Compound; Space group; Method; Debye temperature from elastic constants [K]; lab value
Ga2AsTe; R-3m; DFT (PBEsol); 279.5; -
La3In2; Immm; HSE06 hybrid DFT; 194.1; -
CaZnAsH; R-3m; DFT (PBEsol); 403.8; -
Ta5Pt; Cmmm; HSE06 hybrid DFT; 247.5; -
ScTi3; Cmcm; DFT (PBEsol); 439.8; -
K4InIBr4; I4/m; PET-MAD-S 1.6+D3(BJ) (machine-learned potential); 154.9; -
Rb2PdCl2FBr; Amm2; DFT (PBEsol); 158.9; -
Li2Pb2Se3; C2/m; PET-OMAD-S (machine-learned potential); 166.4; -
BaSrAlNbO6; F-43m; DFT (PBEsol); 611.5; -
KTlIn2Cl4; P2/m; DFT (PBEsol); 140.3; -
CuAu2BiSe4; I-42m; DFT (PBEsol); 127.9; -
Li5AgIn2Al4Se12; I-4; MACE-MPA-0 (machine-learned potential); 237.0; -
AuRhS2; R-3m; r2SCAN meta-GGA; 269.3; -
wurtzite aluminum nitride; -; DFT (PBEsol); 915.8; Debye temperature 1150 K (wurtzite)
SrZn3; R-3m; DFT (PBEsol); 252.3; -
LuGaSe2; R-3m; WC; 238.6; -
Rb2BaSrSb2; P-4m2; DFT (PBEsol); 138.7; -
Cu2CaSnSe3S; Cm; DFT (PBEsol); 168.0; -
Sc2O2Se; P-3m1; AM05; 540.2; -
Ni2CuIn; P4/mmm; r2SCAN meta-GGA; 383.5; -
La2Au3Ga; Pmm2; HSE06 hybrid DFT; 181.7; -
Ba2Ag; I4/mmm; HSE06 hybrid DFT; 132.6; -
BaPdNiSi; R3m; DFT (PBEsol); 232.5; -
GaAlAsSb; P3m1; DFT (PBEsol); 301.7; -